Computed values

r2SCAN+rVV10 run on Sc5Bi4Se (space group R-3m) finished: shear modulus μ = 40 GPa, Young's modulus (Y) = 101 GPa
DFT (r2SCAN) run on VCu2 (space group #67) finished: shear modulus μ = 43 GPa, Young's modulus (Y) = 120 GPa
r2SCAN+rVV10 run on TiWRe2 (space group #225) finished: shear modulus μ = 163 GPa, Young's modulus (Y) = 417 GPa
DFT-PBEsol run on Ta3Ru5B2 (space group #127) finished: shear modulus μ = 168 GPa, Young's modulus (Y) = 428 GPa
DFT (LDA) run on CuGeSiP3 (space group #8) finished: shear modulus μ = 56 GPa, Young's modulus (Y) = 141 GPa
r2SCAN+rVV10 run on ordered AgIn0.5Ga0.5Se2 (space group #82) finished: shear modulus μ = 13 GPa, Young's modulus (Y) = 37 GPa
DFT (r2SCAN) run on Y4Ag3Ga (space group #166) finished: shear modulus μ = 29 GPa, Young's modulus (Y) = 76 GPa
DFT (r2SCAN) run on Pt2SeS (space group P-4m2) finished: shear modulus μ = 30 GPa, Young's modulus (Y) = 82 GPa
r2SCAN+U run on Lu24Cu7MnO48 (space group #2) finished: shear modulus μ = 75 GPa, Young's modulus (Y) = 196 GPa
r2SCAN+rVV10 run on PbCuF6 (space group #2) finished: shear modulus μ = 23 GPa, Young's modulus (Y) = 56 GPa
DFT (r2SCAN) run on Ra5Nb5O17 (space group #71) finished: shear modulus μ = 55 GPa, Young's modulus (Y) = 141 GPa
DFT (r2SCAN) run on Dy5Tl3 (space group #140) finished: shear modulus μ = 35 GPa, Young's modulus (Y) = 87 GPa
r2SCAN+rVV10 run on Sn2AsTe4 (space group #12) finished: shear modulus μ = 15 GPa, Young's modulus (Y) = 40 GPa
r2SCAN+rVV10 run on Ca2AgSbO6 (space group #11) finished: shear modulus μ = 56 GPa, Young's modulus (Y) = 147 GPa
r2SCAN+rVV10 run on SrCaCuGe3 (space group #69) finished: shear modulus μ = 47 GPa, Young's modulus (Y) = 114 GPa
DFT (r2SCAN) run on Ho3AlN (space group Pm-3m) finished: shear modulus μ = 76 GPa, Young's modulus (Y) = 182 GPa